Calculated properties

rev-vdW-DF2//r²SCAN+rVV10 run on a-HfO₂ (6.7 OH/nm²), reaction O-H* + Hf(NMe2)4 → O-Hf(NMe2)3* + HNMe2 (Hf(NMe2)4 = tetrakis(dimethylamido)hafnium) at a full inhibitor layer of dichlorodimethylsilane (bound by SiMe2Cl2 + H* → SiC2H6Cl* + HCl; 3.3 per nm²), less one molecule per cell,, in-plane cell area 1.19 nm² (remark: not checked against measurements; one patch of a glass that a learned potential made; the top may be a constrained point on the way into the layer) finished: transition-state energy (relative to the separated reactants) = -0.06 eV, activation barrier (from the adsorbed state) = 0.54 eV, shift of the transition-state energy by the inhibitor (inhibited less uninhibited surface, each at its best site) = 1.61 eV
transition-state theory on r²SCAN+rVV10 run on bare W(110), reaction [C3H2N2]H* + MoCl5 → [C3H2N2]MoCl4* + HCl at a full inhibitor layer of imidazole (bound by imidazole → C3H3N2* + ½ H2; 6.1 per nm²), 1.48 nm² cell, gas at 10 Pa (remark: not checked against measurements; each molecule is taken to wait as the bound ion; with estimated vibrations) finished: Arrhenius activation energy of desorption of the gaseous product (400 °C) = 0.44 eV, log10 of the prefactor of desorption of the gaseous product in s⁻¹ (400 °C) = 16.1, log10 of the rate constant of desorption of the gaseous product in s⁻¹ (400 °C) = 12.7